Calculated properties

| Crystal | Space group | System | Method | Result |
|---|---|---|---|---|
| tetragonal Rh2W3MoTi6 | I4mm, no. 107 | - | SG4 | mean density of states in a window of roughly ±0.4 eV centred on E_F 0.965 states/eV per atom; E_mix (ref. Ti3Mo2Rh and Ti3W2Rh, both P4/mmm) 0.476 meV per atom |
| tetragonal Pd8Ti | I4/mmm, no. 139 | - | r²SCAN+rVV10 | mean density of states in a window of roughly ±0.4 eV centred on E_F 0.873 states/eV per atom |
| tetragonal AlGa4Ag3Ca2 | P-4m2, no. 115 | O_i×, periodic cell with 30 atoms | r2SCAN | mean density of states in a window of roughly ±0.4 eV centred on E_F 0.392 states/eV per atom |
| L12 Ni3Mn | Pm-3m, no. 221 | Lu_Mn, on 1 of 8 sublattice sites | PBEsol | mean density of states in a window of roughly ±0.4 eV centred on E_F 1.119 states/eV per atom; DOS spin polarization near E_F 14.21 %; net magnetic moment of the simulation cell (spin only) 32.29 μ_B; largest atomic spin magnetic moment 3.124 μ_B |
| trigonal VNb3Ta2C3 | P3m1, no. 156 | - | PBEsol | mean density of states in a window of roughly ±0.4 eV centred on E_F 0.472 states/eV per atom |
| ZrRh2Cu | Fm-3m | - | HSE06 | mean density of states in a window of roughly ±0.4 eV centred on E_F 0.449 states/eV per atom |
| rhombohedral perovskite NiLaO3 | - | Pd_Ni, on 1 of 8 sublattice sites | GAM | mean density of states in a window of roughly ±0.4 eV centred on E_F 0.430 states/eV per atom |
| trigonal Cu2CaSrP2 | P-3m1, no. 164 | Ca_Cu×, periodic cell with 24 atoms | r²SCAN-L | mean density of states in a window of roughly ±0.4 eV centred on E_F 0.312 states/eV per atom |